Crystal & Space group & Functional & Remark & Highest optical phonon frequency at Γ [cm-1] \\
\hline
tetragonal Co8 Ga1 & No. 139 & DFT (r2SCAN) & without LO-TO splitting & 276 \\
tetragonal Ag1 Mg2 Y3 & No. 123 & PET-MAD-S 1.6 (machine-learned potential) & without LO-TO splitting & 230 \\
orthorhombic Hf2 Mo1 Pt1 Si2 & No. 26 & MACE-MPA-0 (machine-learned potential) & without LO-TO splitting & 374 \\
trigonal Al3 As2 In1 N2 & No. 156 & DFT (PBEsol) & without LO-TO splitting & 667 \\
tetragonal Ni2 Pt1 Rh1 & No. 99 & DFT (PBEsol) & without LO-TO splitting & 263 \\
tetragonal La4 Sc1 Y4 & No. 139 & DFT (r2SCAN) & without LO-TO splitting & 150 \\
MoPd8 & I4/mmm & PET-OMAD-S (machine-learned potential) & without LO-TO splitting & 217 \\
tetragonal Au1 Hf1 Pd2 & No. 123 & DFT (PBEsol) & without LO-TO splitting & 198 \\
rhombohedral Fe4 Mn3 & No. 160 & MACE-MPA-0 (machine-learned potential) & not the ground state; without LO-TO splitting & 209 \\
cubic Ba3 Pd4 Zn4 & No. 217 & MACE-MPA-0 (machine-learned potential) & without LO-TO splitting & 183 \\
tetragonal Ca1 Cu3 La2 & No. 123 & PET-OMat-S (machine-learned potential) & without LO-TO splitting & 166 \\
Au3Ag2In & P-6m2 & DFT (PBEsol) & without LO-TO splitting & 165 \\
hexagonal Ga1 Hf6 Sb2 & No. 189 & DFT (PBEsol) & without LO-TO splitting & 274 \\
orthorhombic As5 P1 & No. 39 & PET-MAD-S 1.6+D3(BJ) (machine-learned potential) & doubtful: it relaxed to a cell whose proportions differ from the given one's by over 8%; without LO-TO splitting & 338 \\
hexagonal Cu1 Ni1 Si1 Sr1 & No. 187 & PET-OMat-S (machine-learned potential) & without LO-TO splitting & 340 \\
tetragonal Fe1 In4 Ir5 & No. 123 & DFT (r2SCAN) & without LO-TO splitting & 259 \\